Computed values

A (100) slab of AuBr<sub>4</sub>Cl<sub>2</sub>Cs<sub>2</sub>Cu in I4/mmm, no. 139 (14.9 Å thick layer) was studied in HSEsol (remark: doubtful: it includes the strain energy of another functional's geometry), where its surface formation energy equals 0.1 J/m^2.
A (110) slab of Ru<sub>4</sub>V<sub>5</sub>W in P4/mmm, no. 123 (8.5 Å thick layer) was studied in HSE (remark: doubtful: it includes the strain energy of another functional's geometry), where its surface formation energy equals 2.8 J/m^2.
Within GGA-PBEsol, Mg3CuAl3Ge2 in P-62m is found to have a DOS near E<sub>F</sub> (about ±0.4 eV) of 0.280 states/eV per atom.
A (100) film of Ta3WMo2 (about 9 Å thick (on the ordered crystal's own axes)) was studied in r²SCAN, where its computed energy band gap equals 0.0 eV.
SrZrO3 in Pmc21 was studied in HSE, where its optical transition energy (median) equals 9.984 eV.
Within r²SCAN, the point defect V<sub>Te</sub><sup>×</sup> (site 1 of 5) in SeTe<sub>5</sub>Zn<sub>6</sub> in Pm, no. 6 (24-atom supercell, elemental reference states) is found to have a defect formation enthalpy ΔH<sub>f</sub> of 3.7 eV.
Within r²SCAN, a (110) slab of CsCl-type LaTl (13.9 Å thick layer) is found to have a mean nearest-neighbor separation of 3.429 Å, a distance between the top and bottom atomic planes of the slab of 11.41 Å and a shortest interatomic distance d<sub>min</sub> of 3.387 Å.
A (110) slab of ordered Hf<sub>0.5</sub>Ti<sub>1.5</sub>CN in P4mm, no. 99 (6.5 Å thick layer) was studied in vdW-DF-C09 (remark: doubtful: it includes the strain energy of another functional's geometry), where its surface formation energy equals 1.9 J/m^2.